Simulation summary

One NO molecule in hydrogenated a-SiC containing 42 atom % H (Si40C44H60 supercell) (at one cell's bottleneck, centred 1.61 Å from the nearest atom of the undisturbed glass, closest contact N to H 1.92 Å, at the transition state) was studied in r2SCAN+rVV10 (remark: the glass is a bond-switching model; the search can miss sites where the gas takes an electron or reacts; for the intact gas, which may also react with the glass), where its harmonic wavenumber of the guest with the glass held still (highest mode) equals 1880 cm-1, its harmonic wavenumber of the guest with the glass held still (2nd highest mode) equals 260 cm-1, its harmonic wavenumber of the guest with the glass held still (3rd highest mode) equals 240 cm-1, its harmonic wavenumber of the guest with the glass held still (4th highest mode) equals 200 cm-1 and its harmonic wavenumber of the guest with the glass held still (5th highest mode) equals 160 cm-1.
One H2O molecule in a-SiO2 after densification (at one cell's lowest site, centred 2.74 Å from the nearest atom of the undisturbed glass, closest contact H to O 2.10 Å, at rest) was studied in r2SCAN+rVV10 (remark: the glass is a bond-switching model), where its harmonic wavenumber of the guest with the glass held still (7th highest mode) equals 170 cm-1, its harmonic wavenumber of the guest with the glass held still (8th highest mode) equals 130 cm-1 and its harmonic wavenumber of the guest with the glass held still (9th highest mode) equals 100 cm-1.
One He atom in amorphous hydrogenated carbon (a-C:H) containing 36 at.% hydrogen (C96H54 model) (at one cell's lowest site, centred 2.92 Å from the nearest atom of the undisturbed glass, closest contact He to H 2.92 Å, at rest) was studied in r2SCAN+rVV10 (remark: the glass is a bond-switching model), where its harmonic wavenumber of the guest with the glass held still (highest mode) equals 70 cm-1.
One NH3 molecule in methylated silica glass (SiCOH) with equal numbers of methyl groups and Si atoms (simulation cell Si22C22O33H66) (at one cell's lowest site, centred 1.94 Å from the nearest atom of the undisturbed glass, closest contact H to H 2.29 Å, at rest) was studied in r2SCAN+rVV10 (remark: the glass is a bond-switching model), where its harmonic wavenumber of the guest with the glass held still (7th highest mode) equals 280 cm-1, its harmonic wavenumber of the guest with the glass held still (8th highest mode) equals 240 cm-1, its harmonic wavenumber of the guest with the glass held still (9th highest mode) equals 210 cm-1, its harmonic wavenumber of the guest with the glass held still (10th highest mode) equals 130 cm-1 and its harmonic wavenumber of the guest with the glass held still (11th highest mode) equals 100 cm-1.
One H2O molecule in amorphous-phase Al2O3 (at one cell's lowest site, centred 2.1 Å from the nearest atom of the undisturbed glass, closest contact H to O 1.37 Å, at rest) was studied in r2SCAN+rVV10 (remark: a learned potential made the glass; for the intact gas, which may also react with the glass), where its harmonic wavenumber of the guest with the glass held still (highest mode) equals 3730 cm-1, its harmonic wavenumber of the guest with the glass held still (2nd highest mode) equals 2170 cm-1, its harmonic wavenumber of the guest with the glass held still (3rd highest mode) equals 1490 cm-1, its harmonic wavenumber of the guest with the glass held still (4th highest mode) equals 1210 cm-1, its harmonic wavenumber of the guest with the glass held still (5th highest mode) equals 860 cm-1 and its harmonic wavenumber of the guest with the glass held still (6th highest mode) equals 680 cm-1.
Within r2SCAN+rVV10, one N2 molecule in amorphous Si4O5N2 (at one cell's lowest site, centred 2.74 Å from the nearest atom of the undisturbed glass, closest contact N to O 2.71 Å, at rest) (remark: a learned potential made the glass) is found to have a harmonic wavenumber of the guest with the glass held still (highest mode) of 2500 cm-1, a harmonic wavenumber of the guest with the glass held still (2nd highest mode) of 210 cm-1, a harmonic wavenumber of the guest with the glass held still (3rd highest mode) of 200 cm-1, a harmonic wavenumber of the guest with the glass held still (4th highest mode) of 110 cm-1, a harmonic wavenumber of the guest with the glass held still (5th highest mode) of 110 cm-1 and a harmonic wavenumber of the guest with the glass held still (6th highest mode) of 30 cm-1.
Within r2SCAN+rVV10, one NO molecule in borophosphosilicate glass (Si28B6P4O75, B:P:Si = 3:2:14) (at one cell's lowest site, centred 3 Å from the nearest atom of the undisturbed glass, closest contact O to O 2.86 Å, at rest) (remark: the glass is a bond-switching model; the search can miss sites where the gas takes an electron or reacts) is found to have a harmonic wavenumber of the guest with the glass held still (highest mode) of 1990 cm-1, a harmonic wavenumber of the guest with the glass held still (2nd highest mode) of 170 cm-1, a harmonic wavenumber of the guest with the glass held still (3rd highest mode) of 130 cm-1, a harmonic wavenumber of the guest with the glass held still (4th highest mode) of 120 cm-1, a harmonic wavenumber of the guest with the glass held still (5th highest mode) of 100 cm-1 and a harmonic wavenumber of the guest with the glass held still (6th highest mode) of 90 cm-1.
Within r2SCAN+rVV10, one HF molecule in a-SiCN:H with 21 at.% H (modeled as Si46N32C26H28) (at one cell's lowest site, centred 2.47 Å from the nearest atom of the undisturbed glass, closest contact H to N 1.53 Å, at rest) (remark: the glass is a bond-switching model; for the intact gas, which may also react with the glass) is found to have a harmonic wavenumber of the guest with the glass held still (highest mode) of 2380 cm-1, a harmonic wavenumber of the guest with the glass held still (2nd highest mode) of 1130 cm-1, a harmonic wavenumber of the guest with the glass held still (3rd highest mode) of 1010 cm-1, a harmonic wavenumber of the guest with the glass held still (4th highest mode) of 260 cm-1, a harmonic wavenumber of the guest with the glass held still (5th highest mode) of 150 cm-1 and a harmonic wavenumber of the guest with the glass held still (6th highest mode) of 90 cm-1.
One Ne atom in amorphous SiOCN with 11% H (modelled as Si40O40N18C10H14) (at one cell's lowest site, centred 2.88 Å from the nearest atom of the undisturbed glass, closest contact Ne to H 2.87 Å, at rest) was studied in r2SCAN+rVV10 (remark: the glass is a bond-switching model), where its harmonic wavenumber of the guest with the glass held still (highest mode) equals 60 cm-1, its harmonic wavenumber of the guest with the glass held still (2nd highest mode) equals 50 cm-1 and its harmonic wavenumber of the guest with the glass held still (3rd highest mode) equals 40 cm-1.
One Ne atom in hydrogenated amorphous silicon nitride (SiN:H) with 20% H (modelled as Si44N62H26) (at one cell's lowest site, centred 2.94 Å from the nearest atom of the undisturbed glass, closest contact Ne to H 2.94 Å, at rest) was studied in r2SCAN+rVV10 (remark: the glass is a bond-switching model), where its harmonic wavenumber of the guest with the glass held still (highest mode) equals 60 cm-1 and its harmonic wavenumber of the guest with the glass held still (2nd highest mode) equals 30 cm-1.
One H2O molecule in porous organosilicate glass (SiCOH) with a CH3:Si ratio of 2:3 (Si27C18O45H54 model) (at one cell's lowest site, centred 2.34 Å from the nearest atom of the undisturbed glass, closest contact H to O 1.99 Å, at rest) was studied in r2SCAN+rVV10 (remark: the glass is a bond-switching model), where its harmonic wavenumber of the guest with the glass held still (highest mode) equals 3770 cm-1, its harmonic wavenumber of the guest with the glass held still (2nd highest mode) equals 3680 cm-1, its harmonic wavenumber of the guest with the glass held still (3rd highest mode) equals 1620 cm-1, its harmonic wavenumber of the guest with the glass held still (4th highest mode) equals 520 cm-1, its harmonic wavenumber of the guest with the glass held still (5th highest mode) equals 460 cm-1 and its harmonic wavenumber of the guest with the glass held still (6th highest mode) equals 390 cm-1.
Within r2SCAN+rVV10, one CO2 molecule in amorphous SiO2 with one OH group per six Si atoms (Si36O75H6 model) (at one cell's bottleneck, centred 0.7 Å from the nearest atom of the undisturbed glass, closest contact O to H 1.97 Å, at the transition state) (remark: the glass is a bond-switching model; a lower path may be missing) is found to have a harmonic wavenumber of the guest with the glass held still (highest mode) of 2410 cm-1, a harmonic wavenumber of the guest with the glass held still (2nd highest mode) of 1350 cm-1, a harmonic wavenumber of the guest with the glass held still (3rd highest mode) of 630 cm-1, a harmonic wavenumber of the guest with the glass held still (4th highest mode) of 620 cm-1, a harmonic wavenumber of the guest with the glass held still (5th highest mode) of 210 cm-1 and a harmonic wavenumber of the guest with the glass held still (6th highest mode) of 190 cm-1.